DFT results

Ag2SiSeTe2 in Cmc2_1, (100) plane strained biaxially by -0.8% by PBEsol → mean electron mass 0.08 electron masses
Cu2YLaO4 in P-3m1 by PBEsol → volume 16.4 Å³ per atom